Simulation summary

methylated amorphous SiO2 (a model of SiOCH), with 2.8 Si-CH3 and 1.4 OH per nm², reaction O-H* + MoO2Br2 → O-MoO2Br* + HBr, 1.45 nm² cell
functional: r2SCAN+rVV10
remark: one patch of a glass that a learned potential made; the slab may have a lower form
Bader charge of the reacting O atom at the transition state: -1.41 e
Bader charge of the reacting H atom at the transition state: 0.42 e
Bader charge of the reacting Mo atom at the transition state: 2.48 e
Bader charge of the reacting Br atom at the transition state: -0.44 e